[r2SCAN] largely disordered Mo3La on amorphous ZrO2 with 7 O/nm² between them (remark: a learned potential made the glass; this method failed its lab check): effective work function = 3.750 eV
[r2SCAN] crystalline Mo3Ta in contact with ZrO2, with 4.5 O/nm² at the interface (remark: a learned potential made the glass; this method failed its lab check): effective work function = 3.919 eV
[r2SCAN] Lu3Ru in contact with SiO2 (remark: a learned potential made the glass): effective work function = 3.298 eV, work function of the parted electrode = 2.856 eV, unrelaxed work of separation = 2.654 J/m²
[r2SCAN] largely disordered NiY on amorphous ZrO2 with 7 O/nm² between them (remark: a learned potential made the glass; this method failed its lab check): effective work function = 3.712 eV
[r2SCAN] IrW in contact with SiO2 (remark: a learned potential made the glass): effective work function = 4.350 eV, work function of the parted electrode = 4.678 eV, unrelaxed work of separation = 1.065 J/m²
[r2SCAN] Ru3V in contact with ZrO2 (remark: a learned potential made the glass; this method failed a lab check: effective work function on HfO₂): effective work function = 4.272 eV
[r2SCAN] Sn3Tl on amorphous Al2O3 (remark: a learned potential made the glass; this method failed a lab check: effective work function on HfO₂): effective work function = 4.195 eV
[r2SCAN] crystalline Os3Rh on amorphous HfSiO4 with 2 O/nm² between them (remark: a learned potential made the glass; this method failed its lab check): effective work function = 5.264 eV
[r2SCAN] crystalline Ni3Rh in contact with HfO2, with 7 O/nm² at the interface (remark: a learned potential made the glass; this method failed its lab check): effective work function = 5.721 eV
[r2SCAN] crystalline Zr on amorphous ZrO2 (remark: a learned potential made the glass; this method failed its lab check): effective work function = 3.576 eV
[r2SCAN] Lu3Si in contact with HfO2 (remark: a learned potential made the glass; this method failed a lab check: effective work function on HfO₂): effective work function = 3.314 eV
[r2SCAN] Pd3Be on amorphous Al2O3 (remark: a learned potential made the glass; this method failed a lab check: effective work function on HfO₂): effective work function = 4.802 eV
[r2SCAN] crystalline HfNb in contact with HfSiO4, with 4.5 O/nm² at the interface (remark: a learned potential made the glass; this method failed its lab check): effective work function = 3.996 eV
[r2SCAN] largely disordered CrZr in contact with HfO2, with 4.5 O/nm² at the interface (remark: a learned potential made the glass; this method failed its lab check): effective work function = 3.559 eV
[r2SCAN] Ta3Lu in contact with HfO2 (remark: a learned potential made the glass; this method failed a lab check: effective work function on HfO₂): effective work function = 3.429 eV
[r2SCAN] crystalline Nb3TiC4 in contact with HfO2, with 7 O/nm² at the interface (remark: a learned potential made the glass; this method failed its lab check): effective work function = 4.068 eV